Simulation summary

| formula | space group | case | functional | remark | result | measured |
|---|---|---|---|---|---|---|
| orthorhombic TaRhSi | Pnma | Ag-on-Rh substitution, 25% Ag doping | hybrid DFT (HSE06) | - | electronic density of states near the Fermi level (within about 0.4 eV) 0.325 states/eV per atom | - |
| triclinic SnPt$_4$S$_{10}$ | P$\bar{1}$ | In-on-Pt substitution (site 2 of 2), substitution level 1/8 | r²SCAN+rVV10 | - | a 3.599 Å; lattice parameter b 8.174 Å; c-axis lattice parameter 10.91 Å; ⟨d⟩ from the doped site to its 6 NNs 2.580 Å; relative change in volume per atom -0.504 % | - |
| BaPt4Si4 | I4/m | (100) surface, 4.2 Å film | optPBE-vdW | doubtful: it includes the strain energy of another functional's geometry | surface formation energy 1.16 J/m2 | - |
| tetragonal Sr$_2$Zn$_4$GaSn$_3$ | P$\bar{4}$m2 | In-on-Sn substitution (4-fold site), substitution level 1/12 | r²SCAN+D3(BJ)-ATM | - | electronic density of states near the Fermi level (within about 0.4 eV) 0.251 states/eV per atom | - |
| rhombohedral KIrF$_6$ | R$\bar{3}$m | - | r²SCAN+SOC | - | net magnetization 0.23 Bohr magnetons per atom | - |
| Hf$_2$Sn | - | slab cut parallel to the (001) plane, approx. thickness 14 Å, Nb instead of the outermost Hf | DFT (PBEsol) | - | computed electronic band gap 0.00 eV | - |
| cubic Mo$_6$PtGa | Pm$\bar{3}$ | neutral antisite Mo on the Ga sublattice, 32-atom host supercell | DFT (r2SCAN) | - | average displacement of first-nearest-neighbor atoms away from the defect site 0.020 Å; maximum atomic displacement in the host lattice 0.020 Å | - |
| monoclinic B$_5$As$_3$Sb$_2$ | C2 | Se-on-Sb substitution, substitution level 1/6 | DFT (r2SCAN) | - | a 11.02 Å; lattice parameter b 4.951 Å; c-axis lattice parameter 7.802 Å; ⟨d⟩ from the doped site to its 4 NNs 2.183 Å; relative change in volume per atom -1.384 % | - |
| tetragonal AuAg$_4$ | I4/mmm | (110)-oriented surface, 8.1-Å-thick slab | DFT (LDA) | - | work function φ 4.51 eV | - |
| monoclinic Ta$_3$MoN$_4$ | P2/m | (110)-oriented surface, 10.0-Å-thick slab | hybrid DFT (HSE06) | - | work function φ 4.31 eV | - |
| B-Nb$_2$O$_5$ | - | La-on-Nb substitution, substitution level 1/8 | DFT (PBEsol) | doubtful | computed largest gap near E$_F$ 1.445 eV | undoped Nb2O5 (U3O8 type): band gap 3.3 eV |
| monoclinic Ta$_2$W$_2$SSe$_7$ | Pm | neutral vacancy on the Se sublattice (site 7 of 7), 24-atom supercell, referenced to the pure elements | r²SCAN+rVV10 | - | E$_{form}$ 3.44 eV | - |